PBEsol run on V3Te2Se2 in C2/m, #12, magnetic moments reversed on every other (010) plane finished: DOS near EF (about ±0.4 eV) = 0.634 states/eV per atom, max. atomic spin moment ms = 1.401 μ_B, ΔE with respect to the FM-initialized state = -1.85 meV per V atom
rev-vdW-DF2 run on MoZr3Se6Te2 in P3m1, at 4.5 GPa finished: DOS near EF (about ±0.4 eV) = 0.373 states/eV per atom